Calculations on NpCl₃ [No. 176] with r2SCAN+rVV10 yield a shear modulus of 21.9 GPa, a Young's modulus of 55.8 GPa, a Poisson ratio of 0.28, a density of 5.65 g/cm³, a hydrostatic bulk modulus of 40.2 GPa and a universal anisotropy index of 0.70. Experiment gives it a density of 5.6 g/cm³ (298 K).
Calculations on BaSc₂Ni₉ [No. 166] with r²SCAN yield a shear modulus of 50.2 GPa, a Young's modulus of 134 GPa, a Poisson ratio of 0.33, a density of 7.51 g/cm³, a hydrostatic bulk modulus of 132 GPa and a universal anisotropy index of 0.44.
With r²SCAN, we obtain for NdGa₂ [No. 191] a shear modulus of 62.3 GPa, a Young's modulus of 148 GPa, a Poisson ratio of 0.18, a density of 6.99 g/cm³, a hydrostatic bulk modulus of 76.0 GPa and a universal anisotropy index of 0.14.
Calculations on C₁₀H₂₀CdN₁₀O₁₀ [No. 2] with r2SCAN+rVV10 yield a shear modulus of 7.4 GPa, a Young's modulus of 20.2 GPa, a Poisson ratio of 0.37, a density of 1.97 g/cm³, a hydrostatic bulk modulus of 20.9 GPa and a universal anisotropy index of 9.3.